Calculated properties

KTl2PuF6 (C2/m); r2SCAN; electron density of states mass: 0.39 m_e; effective density of conduction states at 300 K: 6.2e+18 per cm³; distance to the next conduction band of its spin: 0.71 eV; distance to the conduction bottom of the other spin: 0.07 eV; hole density of states mass: 13 m_e; effective density of valence states at 300 K: 1.2e+21 per cm³
monoclinic Mn1 Sb2 Se4 (C2/m); r2SCAN+rVV10; mean Bader basin volume (Mn): 12.5 Å³; mean Bader basin volume (Sb): 23.9 Å³; mean Bader basin volume (Se): 30.6 Å³